| Formula | Space group | Case | Theory | Remark | Result | measured |
|---|---|---|---|---|---|---|
| Ti3WSe5Te2S | P3m1, No. 156 | - | rVV10 | - | near-Fermi-level density of states (DOS, window half-width ≈ 0.4 eV) 0.485 states/eV per atom; E_mix (ref. WTi3Se5Te3 and WTi3Se5S3, both P3m1) 18.34 meV/atom | - |
| In4PAs3 | Pmm2, No. 25 | - | GFN1-xTB (tight binding) | - | bulk modulus K 56 GPa | - |
| YScN2 | C2/m | (010) surface, 5.0 Å film | DFT-PBEsol | - | electron affinity (EA) 2.90 eV | - |
| alpha-gallium oxide | R-3c, No. 167 | (10-11)-oriented surface, film thickness 4.1 Å | DFT-PBEsol | - | mean NN distance 1.806 Å; distance between the top and bottom atomic planes of the slab 4.010 Å; minimum atomic pair distance r_min 1.758 Å | - |
| WSeTe | P-3m1, No. 164 | - | rev-vdW-DF2 | - | volume 23.0 Å3/atom | - |
| AlGaInAs3 | Imm2, No. 44 | (0 1 0)-oriented surface, film thickness 8.2 Å | PBE+D3(BJ) | - | electron affinity (EA) 4.00 eV | - |
| Si2P2S | Cmc21, No. 36 | (0 1 0)-oriented surface, film thickness 9.4 Å | DFT-PBEsol | - | electron affinity (EA) 4.37 eV | - |
| hafnium titanate | C2/m, No. 12 | (1 0 0)-oriented surface, film thickness 5.1 Å | DFT-PBEsol | - | mean NN distance 1.939 Å; distance between the top and bottom atomic planes of the slab 3.449 Å; minimum atomic pair distance r_min 1.876 Å | - |
| LiNaH4N2 | Fdd2, No. 43 | (0 1 0)-oriented surface, film thickness 10.5 Å | DFT-PBEsol | - | distance between the top and bottom atomic planes of the slab 10.67 Å; minimum atomic pair distance r_min 1.030 Å | - |
| In2SeS | P63mc | P substituting for S, 1 in 8 | r²SCAN+D3(BJ) | - | lattice parameter along the a axis 3.971 Å; cell length c 16.49 Å; average distance from the impurity site to the 3 nearest atoms 2.508 Å; per-atom volume change ΔV/V_0 -0.067 % | - |
| theta-TaN | P-6m2 | (11-20) surface, 10.2 Å film | DFT-PBEsol | - | WF 4.50 eV | TaN (phase not stated): work function = 4.3 eV (film, approximate, gate metal) |
| Pt3PdGe2Si2 | Pm, No. 6 | - | DFT-PBEsol | - | D_calc 11.99 g/cm³; mean NN distance 2.453 Å; lattice parameter along the a axis 5.660 Å; lattice constant b 3.614 Å; cell length c 12.09 Å; β (conventional cell) 90.03 degrees | - |
| WNbSe4 | P-6m2, No. 187 | tantalum on the niobium site, 1 out of 4 | GFN1-xTB (tight binding) | - | near-Fermi-level density of states (DOS, window half-width ≈ 0.4 eV) 0.508 states/eV per atom | - |
| ZrHfCN | P4/mmm, No. 123 | - | DFT-PBE | - | near-Fermi-level density of states (DOS, window half-width ≈ 0.2 eV) 0.231 states/eV per atom; mean Fermi velocity ⟨v_F⟩ 8.666 10⁵ m/s | - |
| hafnium diboride | P-3m1, No. 164 | yttrium on the hafnium site, 1 out of 18 | DFT-r2SCAN | - | lattice parameter along the a axis 3.144 Å; cell length c 3.499 Å; average distance from the impurity site to the 12 nearest atoms 2.552 Å; per-atom volume change ΔV/V_0 1.072 % | - |
| spinel Cr2ZnSe4 | - | neutral missing chromium atom, cell size N_atoms = 28 | DFT (LDA) | doubtful: the moment doesn't fit the electron count, so bands are partly filled on this k-mesh | total spin moment per cell 18.18 Bohr magnetons; largest on-site spin moment 3.268 Bohr magnetons | - |